First-principles data

Q: What does r2SCAN+U give for the (010) surface of Cs3MnO3 [P-1] (ending in Cs over Cs and 2 O) (remark: The ionisation energy lies outside the usual range, so it may be wrong)?
A: The site-projected magnetic moment of the outermost Mn atoms is 3.14 Bohr magnetons.

Q: What does r2SCAN+U give for the (011) surface of MnSeO3 [P21/c] (ending in O over Mn and SeO2)?
A: The site-projected magnetic moment of the outermost Mn atoms is 3.98 Bohr magnetons.

Task: estimate the r²SCAN result for the CrAlLa3S7(001) surface [P21, monoclinic] (outermost layer S, subsurface S and La).
Answer: site-projected magnetic moment of the outermost Cr atoms 3.23 Bohr magnetons

Q: What does r²SCAN give for the BaCuSe2O6(010) surface [C2/c, monoclinic] (outermost layer half a layer of O, subsurface half a layer of O and 2 O)?
A: The site-projected magnetic moment of the outermost Cu atoms is 0.63 Bohr magnetons.

Q: What does r²SCAN give for a (010) slab of chalcocyanite (copper sulfate) (outermost layer half a layer of Cu, subsurface O)?
A: The site-projected magnetic moment of the outermost Cu atoms is 0.59 Bohr magnetons.

Q: What does r²SCAN give for the Sc2MnSe4(111) surface [Fd-3m, cubic] (outermost layer half a layer of Sc, subsurface Mn)?
A: The site-projected magnetic moment of the outermost Mn atoms is 4.22 Bohr magnetons.

Task: estimate the r²SCAN result for the nickel indium sulfide(110) surface [Imma, orthorhombic] (outermost layer half a layer of In, subsurface S).
Answer: site-projected magnetic moment of the outermost Ni atoms 0.86 Bohr magnetons

Task: estimate the r²SCAN result for the Pd2GdGe2(001) surface [I4/mmm, tetragonal] (outermost layer half a layer of Gd, subsurface Ge).
Answer: site-projected magnetic moment of the outermost Gd atoms 7.13 Bohr magnetons

Task: estimate the r²SCAN result for the (0001) surface of hcp Sc [P63/mmc] (ending in Sc over Sc).
Answer: site-projected magnetic moment of the outermost Sc atoms 0.20 Bohr magnetons

Task: estimate the r²SCAN result for the trivanadium tetrasulfide(0001) surface [P63/m, hexagonal] (outermost layer V3S4, subsurface V3S4).
Answer: site-projected magnetic moment of the outermost V atoms 1.49 Bohr magnetons

Task: estimate the r²SCAN result for the (10-10) surface of Ba2InRuO6 [P-3m1] (ending in BaO (out of Ba2InRuO) over 2 O, BaInRu (out of Ba2InRuO) and O).
Answer: site-projected magnetic moment of the outermost Ru atoms 1.36 Bohr magnetons

Q: What does r2SCAN+rVV10 give for the (001) surface of Cu2(OH)3Cl [P21/m] (ending in Cl over H)?
A: The site-projected magnetic moment of the outermost Cu atoms is 0.69 Bohr magnetons.